Simulation summary

Task: estimate the PBE+D3(BJ) result for Bi$_{4}$Sb$_{4}$S$_{6}$Te$_{3}$Se$_{3}$ in #6.
Answer: energy of mixing from Bi2Sb2S3Se3 and Bi2Sb2S3Te3 in the Cm structure 11.08 meV/atom